Q: What does r2SCAN+rVV10 give for Cs2NbSCl5 (space group I4mm)?
A: The avg. Bader vol. (Cs) is 35.1 Å³, the avg. Bader vol. (Nb) is 11.3 Å³, the avg. Bader vol. (S) is 31.8 Å³ and the avg. Bader vol. (Cl) is 30.6 Å³.

Q: What does DFT (r2SCAN) give for LaIr2GeAs (space group P4/nmm)?
A: The As 4p PDOS per atom integrated over occupied states is 3.4 and the occupied As 4p band centre relative to EF is -4.69 eV.

Task: estimate the DFT (r2SCAN) result for Ca3Mg9Rh2 (space group Immm).
Answer: EFG tensor eigenvalue Vzz for Rh -3.98 ×10²¹ V/m² and asymmetry parameter of the electric field gradient at Rh 0.93

Q: What does DFT (r2SCAN) give for ScCoNiIn (space group F-43m)?
A: The avg. Bader vol. (Sc) is 10.3 Å³, the avg. Bader vol. (Co) is 15.8 Å³, the avg. Bader vol. (Ni) is 16.4 Å³ and the avg. Bader vol. (In) is 18.5 Å³.